Computed values

Task: estimate the r²SCAN ΔSCF on r²SCAN+rVV10 geometries result for a C atom (bonded to O and Ni, and to Ni of the surface; one of 2 alike) of intact adsorbed Ni(CO)4 on bare NiSi(010), in the setting Pnma, whose b is the shortest axis (coverage 0.89 per nm²) (remark: not checked against measurements; the thin slab distorts; the surface is metastable, as it has a lower form; partly dissociated, with a bond stretched by over 18%; at best metastable, as a reacted form is lower).
Answer: C 1s BE shift (adsorbate-free surface WF added, ref. C bound to O and Ni in Ni(CO)₄ gas) -3.26 eV, initial-state part of the C 1s shift (relative to C bonded to O and Ni in gaseous Ni(CO)4, after adding the adsorbate-free surface's work function) 0.01 eV and final-state (screening) part of the C 1s shift (relative to C bonded to O and Ni in gaseous Ni(CO)4, after adding the adsorbate-free surface's work function) -3.27 eV

Task: estimate the PBEsol ΔSCF on r²SCAN+rVV10 geometries result for a surface O atom (bonded to 3 Al; accepting an H bond from N; 2.4 Å below the adsorbate-free surface's top heavy atom) beside reacted NH3 (turned into NH4 (with H from the slab, with no bond to the surface)) on (0001) face of alpha-phase Al₂O₃, hydroxylated to 5.1 terminally bound and 5.1 bridge-bonded OH per nm² (θ = 0.73 nm⁻²) (remark: other products may be lower).
Answer: E_B(O 1s) (adsorbate-free surface E_vac = 0, calibrated to one experimental line) 536.08 eV and binding energy offset of the oxygen 1s photoemission peak from the substrate's own peak -0.43 eV

Task: estimate the r²SCAN+rVV10 result for the reaction Cu(acac)2 → Cu(acac)* + acac* (dissociative adsorption) on bare Ir(111) facet (1.02 nm² surface cell) (remark: crowded by its periodic images; the saddle covers only a later part of the step).
Answer: zero-point vibrational contribution to the activation energy out of the adsorbed precursor state -0.02 eV

Task: estimate the LAK on r²SCAN geometries result for a Zn atom (bonded to 4 O; 2.88 Å from the defect) at interstitial H (charge +1; as a hydroxyl; nearest metals Zn at 2.5 Å, In at 2.6 Å, In at 2.7 Å, Zn at 2.9 Å and In at 3.1 Å) in amorphous oxide with a metal composition of In:Ga:Zn = 2:1:2 (remark: such values missed their lab check; a learned potential made the glass; the sign means little, as η is near 1).
Answer: ⁶⁷Zn quadrupolar coupling constant C_Q 15.5 MHz

Q: What does DD-r²SCAN + one-dimensional multiphonon theory with HSE06 coupling give for a substitutional Rh impurity at the Ga site (Rh_Ga) in GaP (μ_tot(q = +2) = 0 μB, μ_tot(q = +1) = 1 μB) (remark: such values missed their lab check badly, and real capture can be far faster)?
A: The hole capture cross section by direct multiphonon emission at 300 K for the defect in charge state +1 is 8.1e-16 cm².

Q: What does rev-vdW-DF2 give for the reaction Ni(acac)2(g) + 3 N2H4(g) → Ni(s) + 6 HCN(g) + 4 CO(g) + 10 H2(g) (acac: acetylacetonate) (remark: this method missed its lab check, putting depositions too far uphill)?
A: The E_elec(products) − E_elec(reactants) is 13.43 eV, the thermodynamic driving force as ΔG of reaction at 200 °C, each gas at 1 bar is -0.20 eV, the thermodynamic driving force as ΔG of reaction at 300 °C, each gas at 1 bar is -2.45 eV and the thermodynamic driving force as ΔG of reaction at 400 °C, each gas at 1 bar is -4.72 eV.

Q: What does RPBE at r²SCAN's lattice give for the C-B pair (C_Si–B_Si) in 3C-SiC [F4̄3m] (3C polytype, charge +1, Cs symmetry, local vibrational mode: the 3rd highest of 6, mostly of atoms other than the defect's C and B, in a phonon gap) (remark: its lab check passed, but had no case like this; the structure may be metastable in r2SCAN)?
A: The mode frequency (harmonic) is 690 cm⁻¹.

Q: What does r²SCAN+rVV10 on rev-vdW-DF2 geometries give for an ordered monolayer of the carboxylic acid C12H25NO2 (R-COOH → RCOO* + ½ H2, R = 11-aminoundecyl) on bare (0001)-oriented cobalt surface (5.44 molecules/nm², 2 per cell) (remark: not checked against measurements)?
A: The ΔE_rxn per molecule (vs uncoated surface + gas, negative if favourable) is -2.09 eV and the bare-surface work function Φ_0 is 5.12 eV.

Task: estimate the HSE06 on r²SCAN geometries result for an O atom (bonded to 4 In at 2.11 to 2.27 Å) (the lower in coupling of 2 such) in amorphous In-Zn oxide (In:Zn = 1:1) (defect-free, quenched sample 6) (remark: such values missed their lab check; a learned potential made the glass).
Answer: ¹⁷O quadrupolar coupling constant C_Q -2.25 MHz

Task: estimate the r²SCAN+rVV10 result for polar orthorhombic (Pca21) HfO₂ with La on 6.25% of the cation sites and V on 6.25% of the cation sites (zero external stress, single Hf₂₈La₂V₂O₆₄ SQS cell, concerted ferroelectric switching via tetragonal geometry) (remark: not checked against measurements; the tetragonal structure is distorted).
Answer: polarization switching barrier 17.5 meV per formula unit, energy difference between the reversed and initial states at fixed dopant positions -5.6 meV per formula unit and P_s along c (ΔP/2) 43.7 μC cm⁻²

Task: estimate the r²SCAN result for vacancy-compensated Al-doped Hf₀.₇₅Zr₀.₂₅O₂ (monoclinic, P21/c) with 6.25% Al on cation sites and 1.56% vacancies on O sites (cell and ions relaxed to zero stress, single Hf₂₃Zr₇Al₂O₆₃ SQS cell).
Answer: mean static dielectric constant at fixed strain 17.8, lowest principal static κ at fixed strain 15.0, intermediate principal low-frequency dielectric constant at constant strain, ionic plus electronic 18.2 and maximum principal value of the clamped static dielectric tensor (constant strain) 20.1

Task: estimate the r²SCAN+rVV10 result for the etch step Br2(g) → Br (on 1 Hf and 1 O) + Br (on 2 Hf), with the surface's Hf-O formed, and Hf-O parted (Br2 breaking its Br-Br bond) on bare monoclinic HfO2(001) (1.06 nm² cell) (remark: the surface is metastable, as it has a lower form).
Answer: zero-point correction to the adsorption energy before reaction 0.02 eV and reaction ZPE change, ΔZPE_rxn (product minus separated reactants) 0.02 eV

Q: What does r²SCAN on r²SCAN+rVV10 geometries give for a surface Ru atom (bonded to 9 Ru, and to N, Co and C of the adsorbate; level with the adsorbate-free surface's top heavy atom) beside intact adsorbed Co(CO)3(NO) on bare (0001)-oriented ruthenium surface (θ = 0.99 nm⁻²) (remark: partly dissociated, with a bond stretched by over 18%)?
A: The Ru Bader charge (ground state) is 0.18 e and the Bader charge on Ru in the core-hole state, including the charge of the hole is -0.12 e.

Task: estimate the binary-encounter-Bethe (BEB) theory on Hartree-Fock orbitals with an ωB97M-V threshold result for gaseous Co(O2CH)2 (name: bis(formato)cobalt) (remark: not checked against measurements).
Answer: total electron ionization cross section at 12 eV 0.0291 Å²

Q: What does PBEsol on HSE06 geometries give for the Cu-Ga pair (Cuᵢ–Ga_Si) in quartz (SiO₂) [P3₂21] (charge +1, spin 1/2, about C1 symmetry, nucleus: Cu with 4 O at 1.85 to 2.37 Å, part of the defect and with the most spin) (remark: transition-metal guests' couplings missed their lab check; the orbital term is left out, and may be large)?
A: The anisotropic part (A∥ − A_iso)/2 of the ⁶³Cu hyperfine interaction is -213 MHz.

Task: estimate the LAK on r²SCAN geometries result for an O atom (bonded to 1 In and 3 Zn; 3.07 Å from the defect) at an O vacancy with one H 2.9 Å away (charge -1; as H on metal; the missing O was bonded to 4 Zn; the metals nearest to the vacant site are Zn at 1.5 Å, Zn at 1.6 Å, Zn at 1.8 Å, Zn at 2.3 Å and Zn at 3.2 Å) in amorphous In-Zn oxide (In:Zn = 1:2) (remark: such values missed their lab check; a learned potential made the glass; it may ionize in a larger cell; metals trap two of the electrons, and in HSE06 such forms are almost never as stable as charge +1).
Answer: ¹⁷O quadrupolar coupling constant C_Q -3.06 MHz

Task: estimate the r²SCAN+rVV10 result for the band of the antisymmetric C-H stretch of CH3 bonded to In (2 modes per cell) at the reacting site after the step InMe3 → InMe2* + Me* on Mo(110) with no preadsorbed species (cell area 1.1 nm²) (remark: such values missed their lab check in r2SCAN+rVV10; the product may have lower forms).
Answer: lowest harmonic frequency in the band 3123 cm⁻¹ and highest harmonic frequency in the band 3137 cm⁻¹

Q: What does r²SCAN give for amorphous tin zinc oxide (Sn:Zn = 1:2 in atomic ratio) with interstitial hydrogen (-1 charge, hydroxyl H on an O linked to Sn at 2.11, 2.15 Å and Zn at 2.23 Å, next O at 1.5 Å from H) (remark: a learned potential made the glass; this method's wavenumbers just missed their lab check)?
A: The harmonic ν(O-H) is 2471 cm⁻¹, the O–H bond distance is 1.030 Å and the Q_B(H) is 0.64 e.

Task: estimate the r²SCAN+rVV10 with HSE06 band edges result for a substitutional Nb impurity at the Ge site (Nb_Ge) in cristobalite-like GeSe₂ [I4̄2d] (remark: such peaks were too low in GaN; this method missed its lab check on levels).
Answer: free-to-bound emission peak (radiative electron capture, initial q = +1) 1.35 eV

Task: estimate the GGA-PBEsol result for the band of the rock of NH2 bonded to Hf and Si (mixed with the twist of NH2 bonded to Hf and Si; one mode per cell) at the reacting site before the step N-H* + N-HfCl3* → (N)2HfCl2* + HCl (earlier: HfCl4 binds at N-H and loses Cl as HCl) on (0001) face of beta-Si₃N₄ carrying 6.0 NH₂ sites and 6.0 NH sites per nm² (cell area 1.5 nm²) (remark: such values missed their lab check in r2SCAN+rVV10).
Answer: harmonic normal-mode frequency 826 cm⁻¹

Task: estimate the r²SCAN result for an O atom (bonded to 2 In and 2 Zn; 2.60 Å from the defect) at two interstitial H from a split H2 (charge 0; as one H on metal and a hydroxyl; the metals nearest to either H are Zn at 1.8 Å, In at 2.0 Å, Zn at 2.5 Å, In at 2.6 Å and In at 2.6 Å) in amorphous In-Zn mixed oxide with a molar In-to-Zn ratio of 2:1 (remark: such values missed their lab check; a learned potential made the glass).
Answer: ¹⁷O quadrupolar coupling constant C_Q -1.98 MHz and asymmetry parameter η of the electric field gradient tensor 0.65

Q: What does transition-state theory with Eckart tunneling on PBE0-D3(BJ)//ωB97X-D3(BJ) give for the gas-phase protolysis Nb((CH3)3CN)(N(CH3)2)3 + CH3CH(CH3)OH → Nb(CH3CH(CH3)O)((CH3)3CN)(N(CH3)2)2 + HN(CH3)2 (remark: the same calculation in ωB97M-V missed its lab check on rates; overstated, as the saddle lies below the reactants)?
A: The log10 of the high-pressure-limit rate constant (cm³ molecule⁻¹ s⁻¹) at 100 °C is -12.5, the log10 of the high-pressure-limit rate constant (cm³ molecule⁻¹ s⁻¹) at 200 °C is -13.3, the log10 of the high-pressure-limit rate constant (cm³ molecule⁻¹ s⁻¹) at 300 °C is -13.8 and the log10 of the high-pressure-limit rate constant (cm³ molecule⁻¹ s⁻¹) at 400 °C is -14.1.

Task: estimate the HSE06 on r²SCAN geometries result for an In atom (bonded to 5 O and 1 H; to 6 O without the defect; 1.89 Å from the defect) at an O vacancy with one H 2.5 Å away (charge -1; as H on metal; the missing O was bonded to 2 In, 1 Ga and 1 Zn; the metals nearest to the vacant site are In at 1.8 Å, In at 1.9 Å, In at 2.7 Å, In at 3.3 Å and Ga at 3.6 Å) in amorphous oxide with a metal composition of In:Ga:Zn = 5:1:3 (remark: such values missed their lab check, which had only other elements; a learned potential made the glass; it may ionize in a larger cell; metals trap two of the electrons, and in HSE06 such forms are almost never as stable as charge +1).
Answer: ¹¹⁵In quadrupole coupling C_Q (eQV_zz/h) 192 MHz

Task: estimate the r²SCAN ΔSCF on r²SCAN+rVV10 geometries result for an O atom (in C3H7O; bonded to C, and to Zn of the surface; accepting 2 H bonds from O) of reacted iPrOH (split into C3H7O (on Zn) and H (on O)) on hydroxylated w-ZnO(0001) with a bridging OH coverage of 5.6 nm⁻² (θ = 0.92 nm⁻²) (remark: the slab has an unscreened polarization field; the slab's own field lowers the top's lines by roughly 0.2 eV against the substrate's; other products may be lower).
Answer: E_B(O 1s) (adsorbate-free surface E_vac = 0, calibrated to one experimental line) 533.89 eV, binding energy offset of the oxygen 1s photoemission peak from the substrate's own peak 0.62 eV and initial-state contribution to the substrate-referenced oxygen 1s binding-energy shift -0.29 eV

Q: What does PBEsol on r²SCAN+rVV10 geometries give for rutile TiO2 with 4 Sb for Ti and 1 Ti vacancy in 12 formula units (lowest arrangement found, stress-free, space group Pmm2, the ideal rutile cell's axes a ≤ b) (remark: not checked against measurements; the rutile cell can't hold a distortion that may lower it)?
A: The mean Z*_aa(Ti) is 5.36 e, the average Born dynamical charge of Ti along b is 5.36 e, the average Born effective charge of Ti along the c axis is 6.70 e, the mean Z*_aa(Sb) is 5.55 e, the average Born dynamical charge of Sb along b is 5.55 e and the average Born effective charge of Sb along the c axis is 5.12 e.

Q: What does LAK on r²SCAN geometries give for a Ga atom (bonded to 4 O; 3.99 Å from the defect) at interstitial H (charge -1; as a hydroxyl; nearest metals Ga at 2.4 Å, Ga at 2.8 Å, Zn at 2.8 Å, In at 2.9 Å and In at 3.1 Å) in amorphous oxide with a metal composition of In:Ga:Zn = 2:3:1 (remark: such values missed their lab check; a learned potential made the glass; it may ionize in a larger cell; metals trap two of the electrons, and in HSE06 such forms are almost never as stable as charge +1; includes a lasting rearrangement of the glass)?
A: The C_Q(⁷¹Ga) is -10.6 MHz.

Q: What does HSE06 on r²SCAN geometries give for an In atom (bonded to 6 O at 2.09 to 2.22 Å) in amorphous oxide with a metal composition of In:Ga:Zn = 1:2:1 (quenched structure 5, no defects) (remark: such values missed their lab check, which had only other elements; a learned potential made the glass)?
A: The ¹¹⁵In quadrupole coupling C_Q (eQV_zz/h) is -131 MHz.

Task: estimate the HSE06 on r²SCAN geometries result for a Zn atom (bonded to 5 O; to 4 O without the defect; 2.84 Å from the defect) at interstitial H (charge -1; as a hydroxyl; nearest metals Zn at 2.3 Å, Zn at 2.3 Å, Zn at 2.5 Å, Zn at 2.6 Å and Zn at 2.8 Å) in amorphous oxide with a metal composition of In:Ga:Zn = 2:1:3 (remark: such values missed their lab check; a learned potential made the glass; metals trap two of the electrons, and in HSE06 such forms are almost never as stable as charge +1; includes a lasting rearrangement of the glass).
Answer: ⁶⁷Zn quadrupolar coupling constant C_Q -25.4 MHz

Q: What does PBEsol on r²SCAN geometries give for vacancy-mediated migration of In in NbSi₂ [P6₂22] (replacing silicon, with a silicon-site vacancy as its partner) (remark: not checked against measurements)?
A: The solute–vacancy binding energy (positive = attractive) is 0.27 eV.

Task: estimate the r²SCAN ΔSCF result for an O atom (neighbours Ga at 1.92 Å (which has 4 O), Zn at 1.93 Å (4 O), Zn at 2.10 Å (4 O), Zn at 2.13 Å (4 O)) in amorphous Ga-Zn mixed oxide with a molar Ga-to-Zn ratio of 1:5 (quenched structure 5, no defects) (remark: not checked against measurements; a learned potential made the glass).
Answer: O 1s core-level binding energy shift relative to the O average in the defect-free film 0.12 eV

Task: estimate the PBE0-D3(BJ)//ωB97X-D3(BJ) result for the gas-phase protolysis AlH(CH3)2 + CH3CH(CH3)OH → Al(CH3CH(CH3)O)(CH3)2 + H2 (remark: the same calculation in ωB97M-V missed its lab check on activation energies).
Answer: activation enthalpy ΔH‡ at 298 K for the singlet pathway from isolated reactants -45.2 kJ/mol

Q: What does LAK with a full core hole on r²SCAN geometries give for a hydroxyl's O at interstitial H (charge +1) in amorphous In-Ga mixed oxide with a molar In-to-Ga ratio of 3:1 (remark: such values missed their lab check; a learned potential made the glass; some sites aren't minima in HSE06; some sites include a lasting rearrangement of the glass)?
A: The 17-site mean of the normalised first moment M_1/M_0 of the O K-edge XAS for absorbers bonded to 3 In (528–548 eV integration window, 1 eV broadening, calibrated against the measured ZnO peak) is 539.19 eV, the centre of gravity of the oxygen K-edge absorption spectrum in the range 528–548 eV (broadened by 1 eV, calibrated to the experimental ZnO peak), mean for the 3 sites with 1 In and 1 Ga nearest neighbours is 539.26 eV, the O K-edge XANES onset energy shift with respect to the same atom in the defect-free host, 33-site average is 2.03 eV, the O K-edge absorption onset shift relative to the same atom without the defect, minimum over 33 sites is 1.33 eV, the defect-induced shift of the O K-edge XAS onset for the same atom (highest of 33 sites) is 2.52 eV and the 1σ(ΔE_onset) for O K-edge absorption over 33 sites is 0.28 eV.